Computed values

| Formula | Symmetry | System | Theory | Result |
|---|---|---|---|---|
| Al₈ZrC₇ | R-3m, rhombohedral | - | r2SCAN | crystal density 3.48 g/cm3; formation energy with respect to competing phases 11 meV per atom; cohesion energy 5.80 eV atom⁻¹; density of states at the Fermi energy 0.06 per eV per atom |
| CeB₂ | P6/mmm, hexagonal | - | r2SCAN | crystal density 7.25 g/cm3; formation energy with respect to competing phases 22 meV per atom; cohesion energy 5.98 eV atom⁻¹; density of states at the Fermi energy 0.61 per eV per atom |
| TlBi12O20 | I23 | - | r2SCAN | crystal density 9.42 g/cm3; formation energy with respect to competing phases 33 meV per atom; cohesion energy 3.81 eV atom⁻¹; density of states at the Fermi energy 0.36 per eV per atom |
| ordered Mg₁.₅Cd₀.₅RhCuSb₂ | Pm, monoclinic | - | r2SCAN+rVV10 | crystal density 7.10 g/cm3; formation energy with respect to competing phases 140 meV per atom; cohesion energy 3.41 eV atom⁻¹; density of states at the Fermi energy 0.44 per eV per atom |
| Ca₁₄NaB₅N₁₅ | P4/m, tetragonal | - | r2SCAN | crystal density 2.78 g/cm3; formation energy with respect to competing phases 16 meV per atom; cohesion energy 5.01 eV atom⁻¹; density of states at the Fermi energy 0.09 per eV per atom |
| half-Heusler BiNiZr | - | - | r2SCAN | crystal density 9.81 g/cm3; formation energy with respect to competing phases 88 meV per atom; cohesion energy 4.58 eV atom⁻¹; density of states at the Fermi energy 0.65 per eV per atom |
| Sn₂InCuIr₂Ta₂Hf | Imm2, orthorhombic | - | r2SCAN | crystal density 12.51 g/cm3; formation energy with respect to competing phases 56 meV per atom; cohesion energy 5.94 eV atom⁻¹ |
| Al₁₄Th₆Y₂KTe₂ | P-6m2, hexagonal | - | r2SCAN | crystal density 5.89 g/cm3; cohesion energy 4.64 eV atom⁻¹; density of states at the Fermi energy 0.37 per eV per atom |
| Mg₁₁As₄Se₅ | R-3m, rhombohedral | - | r2SCAN | crystal density 3.80 g/cm3; formation energy with respect to competing phases 66 meV per atom; cohesion energy 3.21 eV atom⁻¹ |
| Zr₃C₂O₂ | R-3m, rhombohedral | - | r2SCAN | crystal density 6.32 g/cm3; formation energy with respect to competing phases 123 meV per atom; cohesion energy 7.47 eV atom⁻¹; density of states at the Fermi energy 0.05 per eV per atom |
| Lu₈O₁₁ | P-1, triclinic | - | r2SCAN | crystal density 9.41 g/cm3; formation energy with respect to competing phases 28 meV per atom; cohesion energy 7.16 eV atom⁻¹ |
| W₃TeS₅ | C2/m, monoclinic | - | r2SCAN+rVV10 | crystal density 7.93 g/cm3; formation energy with respect to competing phases 22 meV per atom; cohesion energy 5.53 eV atom⁻¹ |
| BeTeO4 | I-4 | no spin | r2SCAN | crystal density 3.75 g/cm3; cohesion energy 4.38 eV atom⁻¹ |
| TcNaO₃ | Pn-3, cubic | - | r2SCAN | crystal density 4.49 g/cm3; formation energy with respect to competing phases 64 meV per atom; cohesion energy 4.88 eV atom⁻¹; density of states at the Fermi energy 0.15 per eV per atom |
| Zn4PS2Cl | I-42m | - | r2SCAN | crystal density 3.95 g/cm3; cohesion energy 2.87 eV atom⁻¹ |
| AlCsS₃ | P2₁/c, monoclinic | - | r2SCAN+rVV10 | crystal density 3.04 g/cm3; formation energy with respect to competing phases 21 meV per atom; cohesion energy 3.97 eV atom⁻¹ |